K2NaLiO2 (space group Ibam); r2SCAN shifted to the HSE06 gap; long-wavelength index of refraction 1.68; optical permittivity ε_opt 2.83; 589 nm refractive index 1.71; birefringence Δn at long wavelengths 0.025; birefringence Δn at 589 nm 0.028; Abbe coefficient 30
La5NiGa2 (space group Pbam); r2SCAN meta-GGA; La–Ni nearest-neighbor distance 2.70 Å; La–Ga nearest-neighbor distance 3.20 Å
Mo2GaC (space group C2/m, #12); r2SCAN meta-GGA; E_form -0.08 eV/atom
rhombohedral PrAlO3; r2SCAN meta-GGA; VB1–VB2 splitting 0.05 eV
Ti3CrAl2 (space group Cmmm); r2SCAN meta-GGA; unscreened plasma energy of the conduction electrons 1.60 eV; first (lowest) plasmon energy 16.88 eV; solar absorptance α_s (opaque) 42 %; VLT (10 nm film) 14 %; width of the energy range where the principal components of Re ε differ in sign 0.00 eV; mean imaginary dielectric constant ε₂ due to interband transitions at wavelengths of 800 to 2500 nm 33
Y3Rh2Si4 (space group C2/m, #12); r2SCAN meta-GGA; C44 64.2 GPa; C55 54.0 GPa; C66 91.7 GPa; C15 15.0 GPa; C25 0.0 GPa; C35 -25.9 GPa
NaMo6Cl13 (space group P-1, #2); r2SCAN+U+rVV10 shifted to the HSE06 gap; long-wavelength index of refraction 2.36; optical permittivity ε_opt 5.59; 589 nm refractive index 2.53; birefringence Δn at long wavelengths 0.033; birefringence Δn at 589 nm 0.044; Abbe coefficient 10
BiMn2PaO8 (space group I-4m2, #119); HSE06 hybrid DFT; calculated band-gap energy 1.99 eV
Sr3Nb2O8 (space group R-3m, #166); GW (G₀W₀@r2SCAN); calculated minimum direct energy gap 6.50 eV; quasiparticle weight at the valence band maximum 0.77; quasiparticle residue at the bottom of the conduction band 0.85; bandgap calculated with spin–orbit coupling (SOC) 6.47 eV; calculated SOC-corrected minimum direct gap 6.50 eV
Cs3Y2ScS6 (space group C2/m); r2SCAN+rVV10; VB1–VB2 splitting 0.00 eV
BaPdAl9 (space group P63/mmc, #194); r2SCAN meta-GGA (remark: metallic, and in good metals electrons carry most of the heat); K/μ 1.94; longitudinal wave speed c_L 5.73 km s⁻¹; v_t 3.17 km s⁻¹; average speed of sound 3.53 km s⁻¹; θ_D 393 K; amorphous limit of the lattice thermal conductivity 0.94 W m-1 K-1
Ti2Rh3Ir3 (space group Pmmm, #47); r2SCAN meta-GGA; ε_2^inter(3 eV) 36; ε_2^inter(5 eV) 7.5
Gd2(C3H2O6)3·6H2O (space group R32, #155); r2SCAN+rVV10 shifted to the HSE06 gap; long-wavelength index of refraction 1.55; optical permittivity ε_opt 2.41; 589 nm refractive index 1.57; birefringence Δn at long wavelengths 0.039; birefringence Δn at 589 nm 0.041; Abbe coefficient 61
ScCo6Ga6 (space group Immm, #71); r2SCAN meta-GGA; N(E_F) 0.50 per eV per atom
VPdAu6 (space group P4/mmm, #123); r2SCAN meta-GGA; atomic volume 17.0 A^3/atom
Ba2LaIn2Sb4 (space group C2/m, #12); r2SCAN+rVV10; mean Bader atomic volume of barium 30.6 Å³; mean Bader atomic volume of lanthanum 24.4 Å³; mean Bader atomic volume of indium 25.6 Å³; mean Bader atomic volume of antimony 44.0 Å³
Sr6Pt2In (space group Immm, #71); r2SCAN meta-GGA; number of interstitial electrons per formula unit 0.46
BaPtSi2 (space group Pmmn, #59); r2SCAN meta-GGA; occupation n_5p per Ba atom 6.0; DOS-weighted average of E − E_F over occupied Ba 5p states -13.60 eV; occupation n_5d per Pt atom 9.0; DOS-weighted average of E − E_F over occupied Pt 5d states -4.45 eV; occupation n_3p per Si atom 3.1; DOS-weighted average of E − E_F over occupied Si 3p states -3.53 eV
Rb2KMnH6 (space group Fm-3m, #225); r2SCAN meta-GGA; K quadrupolar coupling constant C_Q (absolute value) 0.357 MHz; maximum potassium nuclear quadrupole resonance (NQR) frequency 0.178 MHz; V_zz(Mn) 13.8 ×10²¹ V/m²; Mn quadrupolar asymmetry parameter η_Q 0.00; Mn quadrupolar coupling constant C_Q (absolute value) 110 MHz; maximum manganese nuclear quadrupole resonance (NQR) frequency 33.1 MHz
SrCr3Ti4O12 (space group Im-3, #204); r2SCAN+SOC; Cr orbital moment for magnetization along the a axis -0.021 Bohr magnetons
C34H22N6O14Zn4 (space group P-1, #2); r2SCAN+rVV10; electron effective mass m_e* along the a direction 3.2 m_e
Nb3AlC (space group Cmcm, #63); r2SCAN meta-GGA; plasma frequency 3.34 eV; root mean square (RMS) electron velocity on the Fermi surface 3.97 ×10⁵ m/s; ρλ 18.7 ×10⁻¹⁶ Ω m²; min. plasma freq. 2.11 eV; max. plasma freq. 3.89 eV; ρ_0λ along the best axis 13.3 ×10⁻¹⁶ Ω m²
MnPtF6 (space group R-3, #148); GW (G₀W₀@r2SCAN); calculated band-gap energy 3.61 eV
LaRh6GeAs3 (space group P-6m2, #187); r2SCAN meta-GGA; mean Bader atomic volume of lanthanum 19.3 Å³; mean Bader atomic volume of rhodium 16.1 Å³; mean Bader atomic volume of germanium 11.9 Å³; mean Bader atomic volume of arsenic 15.6 Å³